At the AM05 level, monoclinic Ca3Ta2O8 in C2/m shows a mean electron effective mass of 0.50 m_e. According to SCAN+rVV10, CdZn4S4Se in I-4m2 has a mean electron effective mass of 0.17 m_e. According to r2SCAN+D3(BJ)-ATM, MgHgS2 in Pmc21 has a mean electron effective mass of 0.20 m_e. According to PBEsol, tetragonal InAl2PAs2 in I-4m2 has a mean electron effective mass of 0.11 m_e. According to AK13, Rb2SeI4 in I4/mmm has a mean electron effective mass of 1.04 m_e. At the PBEsol level, rhombohedral CsFeF6 in R-3m (remark: doubtful) shows a mean electron effective mass of 5.57 m_e. According to rev-vdW-DF2, monoclinic GaSb2BP4 in Pm (remark: doubtful) has a mean electron effective mass of 0.34 m_e. At the SCAN+rVV10 level, La2AlInO6 in R-3 shows a mean electron effective mass of 0.86 m_e.